Simulation summary

Cu6NiPt (P4/mmm, tetragonal) / GGA-PBEsol / stiffness matrix element C33 236.0 GPa / stiffness matrix element C44 108.9 GPa / polycrystalline Poisson's ratio ν (Hill average) 0.353 / polycrystalline longitudinal elastic wave velocity vl 5.012 km/s / transverse sound velocity vt of the polycrystalline aggregate 2.390 km/s / θD from elastic constants 353.1 K